Computed values

## TaW6, (10-10) thin film, about 10 Å thick ({541} on the underlying cubic axes)
HISS results
calculated band gap: 0.0 eV

## Rb2CaBr4 (C2/m)
DFT-HSE06 results
cell length a: 14.34 Å
b-axis lattice constant: 4.404 Å
unit-cell parameter c: 9.197 Å
mass density: 3.424 g cm⁻³
mean nearest-neighbour (NN) spacing: 3.075 Å
β (conventional cell): 117.6 degrees

## TaNb7N5 (Amm2), neutral missing niobium atom (v_Nb) (site 3 of 4), 26-atom cell, from the pure elements
DFT-HSE06 results
remark: doubtful: it includes the strain energy of another functional's geometry
formation energy E_f: 2.3 eV

## Ba3Ga2, (110) thin film, about 12 Å thick, with Ca for the outermost Ba
DFT-PBEsol results
workfunction: 2.6 eV

## Mo3VTe8 (P-6m2), neutral vanadium on the tellurium site (site 1 of 4), 36-atom cell
DFT-r2SCAN results
net μ_spin per cell: 4 μ_B
maximum site-projected spin moment: 1.514 μ_B

## Pd2AgZn6 (P-62m)
SevenNet-0 (machine-learned potential) results
elastic stiffness constant C44: 5.12 GPa
Poisson's ratio (Hill): 0.460
longitudinal sound speed in the polycrystalline material: 3.438 km s⁻¹
polycrystalline transverse sound velocity: 0.936 km s⁻¹
θD from elastic constants: 127.8 K

## Hg6SeTe5 (P2), iodine substituting for tellurium (I_Te) (site 1 of 3), 1 in 10
PBEsol+D3(BJ) results
calculated widest band gap in the vicinity of the Fermi level: 0.234 eV
calculated ε(lowest unoccupied) − ε(highest occupied): 0.000 eV

## RuAl6 (Cmcm), silver substituting for aluminum (Ag_Al) (site 3 of 3), 1 in 24
vdW-DF-C09 results
average DOS within approximately ±0.4 eV of the Fermi level: 0.268 states/eV per atom